Simulation summary

compound; symmetry; method; remark; highest phonon wavenumber at q = 0 (without LO–TO splitting) [cm⁻¹]
hexagonal BiLiSr; P6̄m2, hexagonal; DFT-PBEsol; without LO-TO splitting; 367
tetragonal Cs₂F₆IrRb; I4/m, tetragonal; PET-OMat-S (machine-learned potential); without LO-TO splitting; 523
hexagonal AsMnNb; P6̄2m, hexagonal; DFT-PBEsol; "not the ground state; doubtful: the cell's symmetry or starting geometry may have kept it from a lower structure; without LO-TO splitting"; 299
rhombohedral HgS₇Zn₆; R3m, rhombohedral; Stillinger-Weber (force field); without LO-TO splitting; 467
orthorhombic AgCu₆Ni₂Sn₃; Imm2, orthorhombic; SevenNet-0 (machine-learned potential); without LO-TO splitting; 200
Pd5Pt; P-62m; DFT-PBEsol; without LO-TO splitting; 220
cubic AgNi₄Sn; F4̄3m, cubic; SevenNet-l3i5 (machine-learned potential); without LO-TO splitting; 340
tetragonal CoFe₂NiPd; P4mm, tetragonal; PET-OMat-S (machine-learned potential); without LO-TO splitting; 265